* KCuH2 (space group C2/m), (110) surface, 12.5 Å film: DFT-PBEsol EA 1.70 eV
* SrHOBr (space group P63mc), (11-20) surface, 4.1 Å film: DFT (r2SCAN) EA 1.60 eV
* CuSiAsS (space group No. 160), (11-20) facet, 7.5 Å film: v2-sregTM EA 4.71 eV
* AcCN2F (space group No. 11), (010) facet, 12.3 Å film: DFT (r2SCAN) EA 0.81 eV
* Pt2SnO6, neutral V_O (next to 1 Pt and 2 Sn) in a sheet, 27-atom cell: DFT (r2SCAN) (remark: doubtful) EA 5.44 eV
* dicopper tin trisulfide (space group No. 43), (010) facet, 17.1 Å film: HISS EA 4.71 eV
* Pb3CdSnTe5 (space group Cm), (010) surface, 4.5 Å film: DFT (r2SCAN) EA 3.70 eV
* ZnAlAsS (space group R3m), (11-20) surface, 3.9 Å film: DFT-PBEsol EA 3.32 eV
* GaKPo2 (space group No. 140), (101) facet, 5.5 Å film: HISS EA 2.56 eV
* K2Pd2CoS4 (space group Fmmm), (110) surface, 10.5 Å film: DFT (r2SCAN) EA 4.05 eV
* HfBaSe3 (space group No. 63), (110) facet, 10.0 Å film: DFT-PBEsol EA 3.88 eV
* PbSnSSe (space group Pm), sheet, 1 layer: GAM (remark: doubtful) EA 3.80 eV